Calculated properties

formula & space group & theory & ⟨d$_{NN}$⟩ (Pd site, 13-fold coordination) [Å] \\
\hline
Au$_{2}$AgPd$_{2}$Zn$_{2}$ & C2/m & DFT (r2SCAN) & 2.843 \\